formula  space group  system  method  remark  result
Sr$_{2}$Zn$_{7}$Al  P$\bar{4}$m2  neutral Al interstitial, calculated in a cell of 30 atoms  r²SCAN+rVV10  -  DOS near E$_{F}$ (about ±0.4 eV) 0.400 states/eV per atom
Ag12CuIn3  P4/mmm  neutral Ag vacancy (site 1 of 5), 32-atom cell  HSE06  -  DOS near E$_{F}$ (about ±0.4 eV) 0.275 states/eV per atom
MgCd$_{2}$S$_{3}$(010) slab  Cmc2$_{1}$  film thickness 10.6 Å  PBEsol  -  electron affinity (EA) 4.2 eV
SrRhPdP$_{2}$  I$\bar{4}$m2  -  MACE-MPA-0 (machine-learned potential)  -  volume 17 Å3/atom
Fe$_{3}$Co$_{2}$Pt$_{7}$Ni$_{2}$  P4/mmm  -  PET-OMat-S (machine-learned potential)  -  formation enthalpy -0.2 eV/atom
Pb2CdSTe2  P-3m1  -  HSEsol  -  calculated band gap 0.7 eV
NbW3S3Se5  P3m1  neutral S vacancy (site 1 of 3), 36-atom cell, from the pure elements  HSE06  doubtful: it includes the strain energy of another functional's geometry  defect formation enthalpy ΔH$_{f}$ 3.7 eV
ZrCu$_{2}$Zn  Fm$\bar{3}$m  neutral Cu monovacancy, relative to the pure elements, supercell of 32 atoms  PET-OMat-S (machine-learned potential)  -  defect formation enthalpy ΔH$_{f}$ 0.8 eV
Mg$_{4}$IrPdGe$_{2}$  P$\bar{6}$m2  -  PBEsol+SOC  -  DOS near E$_{F}$ (about ±0.4 eV) 0.201 states/eV per atom
ScV3B8  P6/mmm  neutral B vacancy (site 1 of 2), 48-atom cell, from the pure elements  HSE06  doubtful: it includes the strain energy of another functional's geometry  defect formation enthalpy ΔH$_{f}$ 2.5 eV
BaVAsO$_{6}$  P312  -  HSE06  -  CBM effective mass 1.05 m0
Ge$_{2}$HfTiO$_{6}$(11$\bar{2}$0) slab  R3m  film thickness 8.4 Å  HISS  -  calculated band gap 2.6 eV